Calculated properties

r2SCAN+rVV10 run on bare Ru(0001), reaction Hf(MeCp)2Me(OMe) → C14H19HfO* + H* (by C-H scission; Hf(MeCp)2Me(OMe) = methoxo(methyl)bis(methylcyclopentadienyl)hafnium) at a full inhibitor layer of ethanol (bound by EtOH → C2H5O* + ½ H2; 5.7 per nm²), less one molecule per cell,, 1.57 nm² cell (remark: an unconfirmed saddle; the inhibitors move aside, over an unknown barrier) finished: Bader charge of the reacting Ru atom at the transition state = 0.10 e, Bader charge of the reacting C atom at the transition state = -0.15 e, Bader charge of the reacting H atom at the transition state = -0.05 e